CuHfSiAs (P4/nmm, no. 129) | PBEsol + spin-orbit coupling | plasma energy (a) 3.9 eV | plasma energy (c) 1.9 eV
V₂PdO₆ (C2/c, no. 15), 600 K | r2SCAN | lattice thermal conductivity within one 100 nm grain (a) 2.2 W/(m K) | lattice thermal conductivity within one 100 nm grain (b) 1.6 W/(m K) | lattice thermal conductivity within one 100 nm grain (c) 2.2 W/(m K)
ErAsSe (Pnma) | r2SCAN | mean on site force constant (Er) 122 N/m | mean on site force constant (As) 101 N/m | mean on site force constant (Se) 120 N/m
GaMg₂SbN₄ (Pmn2₁, no. 31) | r2SCAN | strongest Raman line 656 cm-1 | strongest Raman line percent of area 25 | strongest Raman line efficiency 280 ×10⁻⁹ per cm per sr | total Raman efficiency 1100 ×10⁻⁹ per cm per sr | mean electronic permittivity 5.14
Rb₂SeCl₆ (Fm3̄m, no. 225), 300 K | r2SCAN+rVV10 | lattice thermal conductivity 0.74 W/(m K) | isotopically pure lattice thermal conductivity 0.78 W/(m K) | lattice thermal conductivity in 100 nm grains 0.68 W/(m K) | lattice thermal diffusivity 0.51 mm²/s | isochoric heat capacity 1.46 MJ/(m³ K) | heat capacity weighted anharmonic linewidth percent of frequency 7.6
AlGa₂Sb₃ (I4̄m2, no. 119) | r2SCAN | powder d 165 pm/V | largest d with pump and harmonic polarised alike 226 pm/V | Miller ratio 0.092 pm/V
kesterite ZnCu₂GeS₄ (I4̄, no. 82) | r2SCAN | specific heat at 300 K 0.463 J/(g K)
CdBa₂As₂ (Cmc2₁, no. 36) | r2SCAN+rVV10 | nearest neighbours (Cd–As) 2.74 Å | nearest neighbours (Ba–As) 3.19 Å